Simulation summary

Formula & Space group & System & Functional & Remark & Result \\
\hline
GaN & P63mc & wurtzite structure, under a constant hydrostatic tension of 2 GPa, in tension along [0001], other stresses relaxed, stress and strain counted from the hydrostatic state & DFT-PBEsol & not checked against measurements & ideal tensile strength σ_ideal at the first Cauchy stress maximum 31.1 GPa; engineering tensile strain at peak stress 13.4 % \\
aluminium nitride (AlN) & P63mc & ordered alloy with Sc on 1 of 6 Al sites, wurtzite phase, neutral Al5ScN6 cell with P31m symmetry, under uniaxial tensile stress in the [0001] direction & HSE06 on r²SCAN geometries & not checked against measurements; earlier instabilities weren't tested & ideal tensile strength (ITS) estimate at the critical strain from r2SCAN 36.5 GPa \\
gallium monoarsenide (GaAs) & F-43m & ordered alloy with Ge on 1 of 8 Ga sites, electrically neutral F-43m cell of Ga7GeAs8, tensile test along [111], fully relaxed apart from the imposed strain & DFT-PBEsol & not checked against measurements; earlier instabilities weren't tested & ideal tensile strength σ_ideal at the first Cauchy stress maximum 11.7 GPa; engineering tensile strain at peak stress 17.5 %; relative change in ideal tensile strength (ITS) compared with the undoped material -9.2 % \\
Ge & Fd-3m & ordered alloy with Pb on 1 of 16 Ge sites, neutral Ge15Pb cell of symmetry F-43m, in tension along [111], other stresses relaxed & DFT-PBEsol & not checked against measurements; earlier instabilities weren't tested & ideal tensile strength σ_ideal at the first Cauchy stress maximum 11.2 GPa; engineering tensile strain at peak stress 16.2 %; relative change in ideal tensile strength (ITS) compared with the undoped material -17.6 % \\
elemental silicon (Si) & Fd-3m & ordered alloy with Ge on 1 of 16 Si sites, electrically neutral F-43m cell of Si15Ge, tensile test along [111], fully relaxed apart from the imposed strain & RPBE & not checked against measurements; earlier instabilities weren't tested & ideal tensile strength σ_ideal at the first Cauchy stress maximum 17.8 GPa; engineering tensile strain at peak stress 17.5 %; relative change in ideal tensile strength (ITS) compared with the undoped material -2.9 % \\
copper (Cu) & Fm-3m & under [110] uniaxial tensile stress & RPBE & the same calculation in r2SCAN missed its lab check & ideal tensile strength σ_ideal at the first Cauchy stress maximum 4.43 GPa \\
Al2O3 & R-3c & corundum-type structure, in tension along [10-1-1], other stresses relaxed & DFT-r2SCAN & this method missed its lab check & ideal tensile strength σ_ideal at the first Cauchy stress maximum 20.6 GPa; σ_ideal/E 0.053 \\